DFT results

Compound; Space group; System; Method; Remark; Mean Fermi velocity vF [×10⁵ m/s]
Nb4CuSi; P4/mcc; r2SCAN structure; HSE06; -; 3.58
Y3ReB7; Cmcm; r2SCAN-optimized geometry with lattice parameters a < c < b; PBEsol; -; 2.37
Li2AgGe; R-3m; crystal structure from r2SCAN; r2SCAN; -; 9.34
Re2C; P6_3/mmc; crystal structure from r2SCAN; r2SCAN; -; 8.62
Ba2Cd3Bi4; Cmce; r2SCAN-optimized geometry with lattice parameters a < c < b; HSE06; without dispersion, so weakly bound layers or chains may lie too far apart; 7.05
Ba2Cu3P4; Ibam; geometry optimized at the r²SCAN level, axis convention c < a < b; r²SCAN + spin-orbit coupling; -; 5.01
Zr5Sb3As; P6_3/mcm; crystal structure from r2SCAN; PBEsol; -; 3.62
LuAg2; I4/mmm; crystal structure from r2SCAN; HSE06; -; 9.35
RuB2; Pmmn; r2SCAN structure, axes a < c < b; LAK; -; 5.49
PdSbTe; P2_13; crystal structure from r2SCAN; r2SCAN; -; 5.68
delta-Ni2Al3; P-3m1; r2SCAN structure; r2SCAN; -; 8.38
beta-brass (CuZn); -; crystal structure from r2SCAN; r2SCAN; -; 14.2
YPdSn; Pnma; geometry optimized at the r²SCAN level, axis convention b < a < c; r²SCAN + spin-orbit coupling; -; 5.56
HfGa2; I4_1/amd; crystal structure from r2SCAN; HSE06; -; 7.40
NaBa2O; Cmme; r2SCAN structure, axes a < c < b; r2SCAN; without dispersion, so weakly bound layers or chains may lie too far apart; 4.64
Pd5Bi2; C2/m; r2SCAN structure, axes b < c < a; HSE06; -; 6.85
NiSi2P3; Imm2; r2SCAN-optimized geometry with lattice parameters a < c < b; HSE06; -; 6.28
A15 Nb3Bi; -; crystal structure from r2SCAN; PBEsol; -; 3.42
CaPb; P4/mmm; crystal structure from r2SCAN; r²SCAN + spin-orbit coupling; the lattice has imaginary phonons at 295 K in one or more functionals; 11.0
Lu2Pt; Pnma; r2SCAN structure, axes b < a < c; LAK; -; 2.76
NaHg; Cmcm; geometry optimized at the r²SCAN level, axis convention c < a < b; HSE06; -; 9.82
LiLaBi2; P4/nmm; crystal structure from r2SCAN; r2SCAN; without dispersion, so weakly bound layers or chains may lie too far apart; 9.49
CaCu; P21/m; r2SCAN structure, axes b < a < c; HSE06; -; 6.61
rock-salt TaC; -; crystal structure from r2SCAN; r²SCAN + spin-orbit coupling; -; 10.1
CaPtCd; Pnma; geometry optimized at the r²SCAN level, axis convention b < a < c; LAK; -; 7.29
ScCd7; Cmcm; r2SCAN structure, axes a < c < b; r²SCAN + spin-orbit coupling; -; 6.57
KHg2; Imma; r2SCAN-relaxed structure, a < b < c; PBEsol; -; 6.73
Mg3Ir; P63/mmc; r2SCAN structure; HSE06; -; 8.70
CaGa2; P6_3/mmc; crystal structure from r2SCAN; r²SCAN + spin-orbit coupling; -; 6.10
ZrGeSb; P4/nmm; crystal structure from r2SCAN; HSE06; -; 8.49
TaFeP; Pnma; geometry optimized at the r²SCAN level, axis convention b < a < c; HSE06; -; 3.66
Chevrel-phase SnMo6S8; -; crystal structure from r2SCAN; LAK; -; 1.71